DFT results

crystal & symmetry & case & theory & average DOS within approximately ±0.4 eV of the Fermi level [states/eV per atom] \\
\hline
AlNiRuTi & F$\bar{4}$3m & - & M11-L & 0.768 \\
Sr3Au2Sn4 & C2/m & - & rVV10 & 0.401 \\
TlOsOCl$_{4}$ & - & As at the O position in a sheet, 1 in 4 & MVS & 0.367 \\
4Hb-TaS2 & P63/mmc & Zn substituting for Ta (site 2 of 2), 1 in 12 & BEEF-vdW & 0.478 \\